Simulation summary

Within r²SCAN+rVV10, a-ZnO-GeO₂-HfO₂-SnO₂ (molar ratio 49:22:17:12) (remark: a learned potential made the glass; this method failed its lab check; its conductivities tend to be low) is found to have a κ at 300 K in the Allen-Feldman model of 0.756 W/m-K and a thermal diffusivity (300 K) of 0.291 mm²/s.